First-principles data

r²SCAN gives GaAuU (P6_3/mmc) a Vzz at the Au nucleus of 2.92 ×10²¹ V/m², a ηQ(Au) of 0.17, an Au NQCC (absolute value) of 38.6 MHz and an Au NQR frequency ν_NQR (highest line) of 19.4 MHz.
DD-RSH-CAM gives Te_Ge in diamond-cubic Ge (Fd-3m) (remark: further charges may be stable) a zero-phonon line (ZPL) for hole capture at q = +1 of 0.47 eV, a Franck-Condon shift dFC for capture of a hole by a center of charge +1 of 0.14 eV, an average phonon energy for hole capture in charge state +1 of 26 meV, an emission peak energy for radiative hole capture in charge state +1 of 0.34 eV and an emission FWHM at room temperature for hole capture in charge state +1 of 0.20 eV.
r²SCAN predicts that gold-197 Mössbauer spectra of In2AuMg6 (P-62m) has a Mössbauer quadrupole splitting of gold of 1.86 mm/s, a Vzz at the Au nucleus of 17.5 ×10²¹ V/m² and a ηQ(Au) of 0.00.
r2SCAN+rVV10 shifted to the HSE06 gap gives C8H12Br4Se (P-1) a V-number of 11.
r²SCAN gives 33R-SiC (remark: signs depend on the cell's orientation) an electronic contribution to the electro-optic coefficient r51 of 0.53 pm/V, an electronic contribution to the electro-optic coefficient r13 of 0.55 pm/V, an electronic contribution to the electro-optic coefficient r33 of -0.92 pm/V and an electronic contribution to the electro-optic coefficient r22 of -0.07 pm/V.
r2SCAN with HSE06 band edges gives C_N in Al11O15N (P1) a (+3/+2) charge transition level above the VBM of 0.14 eV.
r2SCAN with HSE06 band edges predicts that Fe_Mg in VMgCuO4 (Cmcm) has a (0/-1) charge transition level below the CBM of 0.25 eV.
r²SCAN predicts that iridium-193 Mössbauer spectra of Zn4IrTi5 (P4/mmm) has a Mössbauer quadrupole splitting of iridium of -2.59 mm/s, a Vzz at the Ir nucleus of -16.8 ×10²¹ V/m² and a ηQ(Ir) of 0.00.
r2SCAN+rVV10 predicts that CaLaAuTe3 (P21/m) has a Vzz at the Au nucleus of 10.6 ×10²¹ V/m², a ηQ(Au) of 0.40, an Au NQCC (absolute value) of 140 MHz and an Au NQR frequency ν_NQR (highest line) of 71.9 MHz.
r2SCAN+rVV10 gives the MgGeP2(001)/Sr3As4(110) interface a work per unit area to separate the interface into two free surfaces of 1.14 J m-2 and an interfacial dipole of 1.17 eV.
r²SCAN predicts that Y12Ni6Pb (Im-3) has a Curie point of 10 K, a TMF of 14 K, a ΘCW of 14 K and a magnon energy bandwidth of 36 meV.
r2SCAN+SOC gives FeV2 (I4/mmm) a Fe orbital moment for magnetization along the c axis of 0.037 μ_B and a Fe orbital magnetic moment (spin quantization axis along a) of 0.036 μ_B.
r²SCAN gives gold-197 Mössbauer spectra of Sn2Au4K (I-4c2) a Mössbauer quadrupole splitting of gold of -1.81 mm/s, a Vzz at the Au nucleus of -15.5 ×10²¹ V/m² and a ηQ(Au) of 0.80.
r2SCAN+U gives AuNiCuO4 (Imma) a ηQ(Cu) of 0.00.
r²SCAN gives iridium-193 Mössbauer spectra of Pt2IrMg6 (P-3m1) a Mössbauer quadrupole splitting of iridium of 0.52 mm/s, a Vzz at the Ir nucleus of 3.38 ×10²¹ V/m² and a ηQ(Ir) of 0.00.
r2SCAN+rVV10 predicts that NiAu2Sb6 (P-31m) has an Au NQCC (absolute value) of 51.5 MHz and an Au NQR frequency ν_NQR (highest line) of 25.8 MHz.
r2SCAN+rVV10 gives Pm-3m NiAl(110) on Ia-3d Y3Al5O12(110) (remark: this method failed a lab check: work of separation) a work per unit area to separate the interface into two free surfaces of 1.57 J m-2.
r2SCAN+SOC gives RuMn3La4Si4 (P-4m2) a Ru orbital moment for magnetization along the c axis of 0.028 μ_B and a Ru orbital magnetic moment (spin quantization axis along a) of 0.008 μ_B.
r2SCAN+SOC gives Rh3Fe3V2 (Pmmm) a MCA constant of 0.027 MJ/m³ and a magneto-crystalline anisotropy energy E_MCA of 0.0035 meV per magnetic atom.
HSE06+SOC predicts that MgSr2AsP (Cmc2_1) has an intrinsic Seebeck coefficient along the b axis at 900 K of -211 μV K⁻¹.
r2SCAN+rVV10 shifted to the HSE06 gap predicts that Li2AgNpCl8 (P-1) has a 589 nm absorption coefficient due to k-conserving transitions of 12 per μm.
r²SCAN predicts that MoV2TiO6 (R3) has a maximum magnon velocity v_max of 7.3 km s⁻¹.
r2SCAN+rVV10 with HSE06 band edges predicts that Pbca PdSe2(001) on Fm-3m Xe(110) has a conduction band discontinuity ΔEc (positive if higher in PdSe2) of -3.43 eV.
r²SCAN predicts that AlTeO3F (P2_1/c) has a Fröhlich coupling constant α for holes of 4.16 and a polaronic binding energy of a hole of 312 meV.